Computed values

Task: estimate the r²SCAN result for HfRhPdGa (space group I-4m2).
Answer: 4s orbital population per Ga atom (occupied states) 1.1, gallium 4s band centre (filled states only, Fermi level at zero) -7.45 eV, 4p orbital population per Ga atom (occupied states) 2.4 and gallium 4p band centre (filled states only, Fermi level at zero) -3.70 eV

Q: What does r²SCAN give for orthorhombic Ca2ZnGa3 (space group Fmmm, #69)?
A: The 3d orbital population per Zn atom (occupied states) is 10, the zinc 3d band centre (filled states only, Fermi level at zero) is -7.52 eV, the 4s orbital population per Ga atom (occupied states) is 1.3, the gallium 4s band centre (filled states only, Fermi level at zero) is -6.57 eV, the 4p orbital population per Ga atom (occupied states) is 2.9 and the gallium 4p band centre (filled states only, Fermi level at zero) is -2.39 eV.

Q: What does r²SCAN give for tetragonal LaNiSb2 (space group P4/nmm, #129)?
A: The 5s orbital population per Sb atom (occupied states) is 1.6, the antimony 5s band centre (filled states only, Fermi level at zero) is -9.49 eV, the 5p orbital population per Sb atom (occupied states) is 3.5 and the antimony 5p band centre (filled states only, Fermi level at zero) is -2.93 eV.

Task: estimate the r²SCAN+U result for tetragonal Sr2CuO2(CO3) (space group I4/m, #87).
Answer: 3d orbital population per Cu atom (occupied states) 9.2, centroid of the occupied Cu 3d PDOS (E_VBM = 0) -3.70 eV, 2p orbital population per C atom (occupied states) 1.4, centroid of the occupied C 2p PDOS (E_VBM = 0) -7.39 eV, 2p orbital population per O atom (occupied states) 5.0 and centroid of the occupied O 2p PDOS (E_VBM = 0) -3.54 eV

Task: estimate the r²SCAN+rVV10 result for GdScH2Br4 (space group P-6m2).
Answer: 4p orbital population per Br atom (occupied states) 5.3 and centroid of the occupied Br 4p PDOS (E_VBM = 0) -2.42 eV

Q: What does r²SCAN+U+rVV10 give for hexagonal Rb3Mo2Br9 (space group P63/mmc, #194)?
A: The 4p orbital population per Rb atom (occupied states) is 6.0, the centroid of the occupied Rb 4p PDOS (E_VBM = 0) is -9.67 eV, the 4d orbital population per Mo atom (occupied states) is 4.7, the centroid of the occupied Mo 4d PDOS (E_VBM = 0) is -2.59 eV, the 4p orbital population per Br atom (occupied states) is 5.5 and the centroid of the occupied Br 4p PDOS (E_VBM = 0) is -1.87 eV.

Q: What does r²SCAN give for Ni5Ge (space group Cmme)?
A: The 3d orbital population per Ni atom (occupied states) is 8.9, the nickel 3d band centre (filled states only, Fermi level at zero) is -2.13 eV, the 4s orbital population per Ge atom (occupied states) is 1.5, the germanium 4s band centre (filled states only, Fermi level at zero) is -10.12 eV, the 4p orbital population per Ge atom (occupied states) is 3.2 and the germanium 4p band centre (filled states only, Fermi level at zero) is -4.97 eV.

Task: estimate the r²SCAN result for monoclinic Rh3CuB2 (space group C2/m, #12).
Answer: 4d orbital population per Rh atom (occupied states) 8.2, rhodium 4d band centre (filled states only, Fermi level at zero) -3.15 eV, 3d orbital population per Cu atom (occupied states) 9.7, copper 3d band centre (filled states only, Fermi level at zero) -2.55 eV, 2p orbital population per B atom (occupied states) 2.3 and boron 2p band centre (filled states only, Fermi level at zero) -5.22 eV

Q: What does r²SCAN give for Lu5Ni2In4 (space group Pbam)?
A: The 5d orbital population per Lu atom (occupied states) is 2.2, the lutetium 5d band centre (filled states only, Fermi level at zero) is -2.33 eV, the 4f orbital population per Lu atom (occupied states) is 14, the lutetium 4f band centre (filled states only, Fermi level at zero) is -5.08 eV, the 3d orbital population per Ni atom (occupied states) is 8.9 and the nickel 3d band centre (filled states only, Fermi level at zero) is -2.01 eV.

Task: estimate the r²SCAN+U result for CeBr2Cl (space group P21/m).
Answer: 5d orbital population per Ce atom (occupied states) 1.6, 4f orbital population per Ce atom (occupied states) 1.2, centroid of the occupied Ce 4f PDOS (E_VBM = 0) -0.17 eV, 4p orbital population per Br atom (occupied states) 5.3, centroid of the occupied Br 4p PDOS (E_VBM = 0) -2.10 eV and 3p orbital population per Cl atom (occupied states) 5.4

Q: What does r²SCAN give for Na2Ba6Cr2Ru2O17 (space group P63/mmc)?
A: The 2p orbital population per O atom (occupied states) is 5.0 and the centroid of the occupied O 2p PDOS (E_VBM = 0) is -3.92 eV.

Q: What does r²SCAN+rVV10 give for tetragonal ordered FrBr0.5Cl3.5 (space group I4/mmm, #139)?
A: The 4p orbital population per Br atom (occupied states) is 4.3, the 3p orbital population per Cl atom (occupied states) is 5.3 and the centroid of the occupied Cl 3p PDOS (E_VBM = 0) is -1.79 eV.

Task: estimate the r²SCAN result for V7Au (space group Pm-3).
Answer: 3d orbital population per V atom (occupied states) 4.0, vanadium 3d band centre (filled states only, Fermi level at zero) -1.45 eV, 5d orbital population per Au atom (occupied states) 9.3 and gold 5d band centre (filled states only, Fermi level at zero) -6.18 eV

Q: What does r²SCAN give for cubic ErTl (space group Pm-3m, #221)?
A: The 5d orbital population per Er atom (occupied states) is 2.0, the erbium 5d band centre (filled states only, Fermi level at zero) is -2.30 eV, the 6s orbital population per Tl atom (occupied states) is 1.3, the thallium 6s band centre (filled states only, Fermi level at zero) is -7.15 eV, the 6p orbital population per Tl atom (occupied states) is 2.2 and the thallium 6p band centre (filled states only, Fermi level at zero) is -2.31 eV.

Task: estimate the r²SCAN result for Nd4Ni7In8 (space group Cmmm).
Answer: 5p orbital population per In atom (occupied states) 2.2 and indium 5p band centre (filled states only, Fermi level at zero) -2.82 eV

Q: What does r²SCAN give for trigonal Rb3TlTe2O8 (space group P-3m1, #164)?
A: The 5s orbital population per Te atom (occupied states) is 0.7, the centroid of the occupied Te 5s PDOS (E_VBM = 0) is -8.31 eV, the 5p orbital population per Te atom (occupied states) is 1.4, the centroid of the occupied Te 5p PDOS (E_VBM = 0) is -4.27 eV, the 2p orbital population per O atom (occupied states) is 5.0 and the centroid of the occupied O 2p PDOS (E_VBM = 0) is -1.99 eV.